Within r2SCAN meta-GGA, C38-type manganese aluminum germanide is found to have a relative increase in magnetic moments upon 1% volume expansion of 1.51 %.